Formula & Space group & Case & Theory & Result \\
\hline
Ag3Mn3VS8 & R-3m & - & BEEF-vdW & total magnetic moment per atom 0.82 μB/atom \\
BaYSb & #139 & on the lattice of BaYBi & r2SCAN & density of states within about 0.2 eV of the Fermi energy 1.293 states/eV per atom \\